First-principles data

According to HSE06 with spin-orbit coupling where it matters, averaged at 300 K, over all directions, monoclinic AsN3Y2 (space group Cm) has a HSE06 mean hole effective mass mh* of 0.72 m₀.